DFT results

a Ga dangling bond with As, As, O back bonds plus an extra S, near the interface of Al2O3 and cation-terminated In0.5Ga0.5As(001) (0.4 Å into the In0.5Ga0.5As from interface 1, its upper cation-terminated (001) face against Al2O3) was studied in TASK (remark: one site in one model; one charge is only metastable; a lower structure may be missing; the passivant also bonds to other atoms; the same calculation in HSE06 missed its lab check), where its (0/-1) charge transition level above the VBM of In0.5Ga0.5As equals -0.42 eV.

Within DFT-HSE06, near-interface Ga_As in the pseudomorphic In0.5Ga0.5As/InP(001) heterostructure (distance into In0.5Ga0.5As from interface 1: 1.0 Å, first coordination shell of 1 Ga and 3 In) (remark: one site in one model; one charge is only metastable; this method missed its lab check) is found to have a (-1/-2) charge transition level above the VBM of In0.5Ga0.5As of 0.86 eV, an energy from the -1/-2 defect transition level up to the In0.5Ga0.5As CBM of -0.35 eV, a (-1/-2) charge transition level above the VBM of InP of 1.33 eV and an energy from the -1/-2 defect transition level up to the InP CBM of -0.01 eV.